compound  symmetry  method  result
Cs3Cu2O4  Cmcm  r²SCAN shifted to the HSE06 gap  calculated onset energy in excess of the band gap E<sub>g</sub> 0.05 eV; energy at which direct absorption first reaches 10 per micrometre 2.27 eV; direct absorption coefficient at 589 nm 0.00 per μm; photovoltaic efficiency limit of a 0.5 μm film from direct optical transitions 9.4 %
matlockite-type PbBrF  -  r²SCAN shifted to the HSE06 gap+SOC  ordinary refractive index at 589 nm 2.43; refractive index n in the crystallographic c direction at λ = 589 nm 2.18
double perovskite BiNaCs<sub>2</sub>Cl<sub>6</sub>  -  r²SCAN+rVV10 shifted to the HSE06 gap  n(0) 1.80; electronic part of the relative permittivity (ε<sub>el</sub>) 3.26; refractive index at a wavelength of 589 nm 1.85; Abbe no. 26; energy at which direct absorption first reaches 1 per micrometre 4.87 eV; calculated onset energy in excess of the band gap E<sub>g</sub> 0.18 eV
CoLuO<sub>2</sub>  R-3m  r²SCAN+U  volume 14.7 Å^3/atom